* chlorine incorporated in place of oxygen in an amorphous In-Zn-O network (In-to-Zn ratio of 5 to 1), site: O, original bonds: O–In 2.04 Å, O–In 2.11 Å, O–In 2.15 Å: HISS (remark: a learned potential made the glass; not checked against measurements; one site in one model) reaction energy of filling the O vacancy (negative if favourable) (from ½Cl2, charge 0 when empty and +1 when filled, Fermi level at the conduction band minimum) -2.43 eV, reaction energy of filling the O vacancy (negative if favourable) (from ½Cl2, charge +2 when empty and +1 when filled, Fermi level at the conduction band minimum) -2.67 eV
* H_i in amorphous In2O3, averaged over 3 sites, each with 1 In neighbours: DFT-HSE06 (remark: a learned potential made the glass; probably too shallow; leaves out levels buried in the valence band) filled Kohn-Sham level of H relative to the conduction band minimum (charge -1) -1.65 eV
* gas-phase dissociative ionization e⁻ + EtCHO → CH2CHO⁺ (rearranged) + CH3 + 2 e⁻, parent molecule: propanal: B2GP-PLYP-D3(BJ)//ωB97X-D3(BJ) (remark: this method's mean absolute error is over its lab check's limit) thermochemical threshold energy at 0 K 12.57 eV
* substitutional nitrogen impurity (N_O) in amorphous InGaZnO4, O site originally coordinated by two Ga at 1.84 and 1.88 Å and one Zn at 2.03 Å: DFT-HSE06 (remark: a learned potential made the glass; not checked against measurements, and a related check on crystals missed; one site in one model) transition level above valence band (+1/-1) 1.67 eV
* polar orthorhombic (Pca21) Hf0.5Zr0.5O2 with Al on 6.25% of the cation sites and compensating vacancies on 1.56% of the O sites, (001) film at -2% biaxial strain, one quasi-random Hf15Zr15Al2O63 cell: DFT-r2SCAN (remark: not checked against measurements) mean static permittivity (at fixed strain) 24.3, static permittivity normal to the film (at fixed strain) 29.5, mean optical permittivity 4.79, static permittivity along the long axis a (at fixed strain) 20.0, static permittivity along b (at fixed strain) 23.4, static permittivity along the polar axis c (at fixed strain) 29.5
* conversion of adsorbed C2H5 and adsorbed oxygen into adsorbed CH3CH and adsorbed OH on Ru(10-11): r2SCAN+rVV10//rev-vdW-DF2 (remark: the same calculation in rev-vdW-DF2 missed its lab check) activation barrier from the separately adsorbed reactants 1.30 eV
* one W atom on an unsupported 1H-MoS2 monolayer in which a single Mo is replaced with Re: RPBE on r2SCAN+rVV10 geometries (remark: the same calculation in r2SCAN+rVV10 missed its lab check) energy relative to the free atom (at the transition state for passing through) -1.37 eV, energy relative to an adatom on the pristine sheet (at the transition state for passing through) -0.06 eV
* phosphorus-doped oxide (PSG) with 1 P per 8 Si (Si32P4O74 cell), one triplet O2 molecule: transition-state theory on r2SCAN+rVV10 (remark: not checked against measurements; the glass is a bond-switching model; the search can miss sites where the gas takes an electron or reacts; uncertain by an order of magnitude or more; a real film may be far more permeable) log10 of the permeability in mol/(m s Pa) (dilute gas, 25 °C, median over 5 cells) -25.4, log10 of the permeability in mol/(m s Pa) (dilute gas, 200 °C, median over 5 cells) -21.7, log10 of the permeability in mol/(m s Pa) (dilute gas, 400 °C, median over 5 cells) -19.8, log10 of the permeability in mol/(m s Pa) (dilute gas, 900 °C, median over 5 cells) -17.7
* HfO2 (Pca21), interstitial H atom next to interstitial O, charge +1, at a 3-fold site of O, C1 symmetry, atom: the defect's H, with 1 O and 2 Hf as neighbours: DFT-r2SCAN (remark: the structure may be metastable in r2SCAN) on-site force constant (stiffest axis, with all other atoms held) 45.8 eV/Å², on-site force constant (middle axis, with all other atoms held) 3.26 eV/Å², on-site force constant (softest axis, with all other atoms held) 2.31 eV/Å², harmonic zero-point energy with H less that with D 93 meV
* an adlayer of atomic F on Co/Si-terminated CoSi2(110), 1.21 nm² cell: optB88-vdW//rev-vdW-DF2 (remark: not checked against measurements; lies above a mixture of thinner and denser layers in rev-vdW-DF2) mean formation energy per adsorbate (4.9 per nm², against F2(g)) -3.83 eV
* a-In–Ga–Zn–O with cation ratio In:Ga:Zn = 5:1:3, In atom (bonded to 6 O at 2.13 to 2.37 Å), undefected host, quenched structure no. 1: HSE06 on r2SCAN geometries (remark: such values missed their lab check, which had only other elements; a learned potential made the glass) quadrupole coupling C_Q of ¹¹⁵In 196 MHz
* Al3Zr (I4/mmm), antisite disorder, D023 structure, long-range order parameter 0.74, where 1 is ordered and 0 random: DFT-PBEsol density of states at the Fermi level 0.41 states/(eV atom), energy above the perfect crystal 0.150 eV/atom
* Cu2O(100) with 5.6×10¹⁴ cm⁻² bridging OH (copper native oxide model), reaction O-H* + RuO4 → O* and (RuO4·H)*, slab cell with a surface area of 1.43 nm²: r2SCAN+rVV10 (remark: not checked against measurements; its electronic state is in doubt) reaction energy (from the separated reactants to the adsorbed products) -1.76 eV
* NH2/H-terminated Si(100)-(2×1) (one of each per dimer, all NH2 on the same side of the dimer row), aniline adsorbed, supercell area 1.18 nm², p_gas = 10 Pa: transition-state theory on ωB97M-V//r2SCAN+rVV10 (remark: not checked against measurements) log10 of the equilibrium fractional coverage by the intact molecule, ignoring reactions (250 °C) -7.0
* 4H-SiC (P63mc), Mg on Si's site next to interstitial C, 4H polytype, charge 0, C1 symmetry, local vibrational mode: the highest of 2, mainly a stretch of C-C: DFT-r2SCAN (remark: the structure may be metastable in r2SCAN) isotope shift of the harmonic wavenumber (¹³C in place of ¹²C at the defect's C) -33.4 cm-1, isotope shift of the harmonic wavenumber (¹³C in place of ¹²C at a C 1.24 Å from the defect's C) -42.2 cm-1
* IrAl (Pm-3m), freestanding 0.48-nm-diameter nanowire oriented along the [100] direction, 4 atoms per unit cell, composition Al2Ir2: DFT-r2SCAN (remark: magnetic here, unlike the bulk, perhaps spuriously) density of states at the Fermi level 0.218 states/(eV atom)
* InTaS2 (P63/mmc), relaxed using the r2SCAN functional: HSE06 + Boltzmann transport with a constant mean free path (remark: the same calculation in r2SCAN missed its lab check; without dispersion, so weakly bound layers or chains may lie too far apart; so anisotropic that a polycrystal's value can lie far from the mean) apparent carrier density from the size of the mean Hall coefficient at 295 K 3.04 ×10²² cm⁻³, Hall mobility at 295 K per nm of mean free path 0.932 cm²/(V s)
* a-In–Ga–Zn–O with cation ratio In:Ga:Zn = 5:1:6, O atom (neighbours Zn at 1.88 Å (which has 4 O), Zn at 1.92 Å (4 O), In at 2.11 Å (6 O); 3.79 Å from the defect) at an O vacancy holding one H (charge -1; as H on metal; the missing O was bonded to 2 In and 2 Zn; nearest metals Zn at 1.9 Å, In at 2.1 Å, In at 2.1 Å, Zn at 2.5 Å and In at 3.2 Å): LAK ΔSCF on r2SCAN geometries (remark: not checked against measurements; a learned potential made the glass; it may ionize in a larger cell; metals trap two of the electrons, and in HSE06 such forms are almost never as stable as charge +1; without the cell's charged background, about 0.2 eV higher per unit of positive charge) core-level O 1s binding-energy shift (relative to its element's mean in the defect-free film) -0.41 eV
* OH-terminated α-cristobalite SiO2(101) with 4.9 single Si-OH groups per nm², band of the antisymmetric C-H stretch of CH3 bonded to N (the 3rd highest in wavenumber of 3 such; one mode per cell) at the reacting site after the step O-H* + Hf(NEtMe)4 → O-Hf(NEtMe)3* + HNEtMe, A_cell = 1.6 nm²: rev-vdW-DF2 (remark: not checked against measurements; the product may have lower forms) infrared intensity (per cell, field normal to the surface) 22 km/mol
* MoS2 in the monolayer limit, one impact of a neutral 25 eV Xe atom, incident along the normal, on a line that passes 1.44 Å from S at the top and 1.89 Å from S at the top, slab at 0 K: r2SCAN molecular dynamics (remark: not checked against measurements; one trajectory, not a mean) number of the slab's bonds left broken 0.00
* zinc-blende GeSi, interstitial Mn atom: DFT-HSE06 (remark: a lower state may be missing; less sure for a partly filled d or f shell; this method missed its lab check) transition level above valence band (+2/+1) 0.38 eV, transition level below conduction band (+2/+1) 0.71 eV, transition level above valence band (+1/0) 0.95 eV, transition level below conduction band (+1/0) 0.14 eV
* amorphous gallium zinc oxide with an atomic Ga:Zn ratio of 2:1, O vacancy holding one H (charge 0; with one electron trapped on metals): LAK on r2SCAN geometries (remark: not checked against measurements; a learned potential made the glass; such forms are almost never the stable ones; some sites may ionize in a larger cell) standard deviation of the whole ESR pattern from In, Ga and H hyperfine splittings (mean over 14 sites) 91.9 mT, standard deviation of the whole ESR pattern from In, Ga and H hyperfine splittings (lowest of 14 sites) 42.3 mT, standard deviation of the whole ESR pattern from In, Ga and H hyperfine splittings (highest of 14 sites) 156.1 mT, scatter (1σ) of the standard deviation of the whole ESR pattern from In, Ga and H hyperfine splittings (over 14 sites) 36.4 mT
* sinoite (Si2ON2), Re at the Si position, optimal growth conditions for doping, Re at 0 eV and Si at -1.69 eV on a chemical-potential scale where the pure elements are 0: r2SCAN with HSE06 band edges (remark: not checked against measurements) formation energy with Fermi level at valence band top (charge +2) 1.10 eV, formation energy with Fermi level at valence band top (charge +1) 2.16 eV, formation energy with Fermi level at valence band top (charge 0) 5.02 eV, formation energy with Fermi level at valence band top (charge -1) 9.60 eV, formation energy with Fermi level at valence band top (charge -2) 14.13 eV, formation energy with Fermi level in mid gap 5.02 eV
* conversion of adsorbed CCHCHCHO and adsorbed oxygen into adsorbed CCHCCHO and adsorbed OH on Mo(321): harmonic transition-state theory on RPBE//rev-vdW-DF2 log10 of the forward rate constant in s⁻¹ (200 °C, per site at unit coverages) -3.6, log10 of the forward rate constant in s⁻¹ (300 °C, per site at unit coverages) -0.7, log10 of the forward rate constant in s⁻¹ (400 °C, per site at unit coverages) 1.4, log10 of the backward rate constant in s⁻¹ (300 °C, per site at unit coverages) -1.8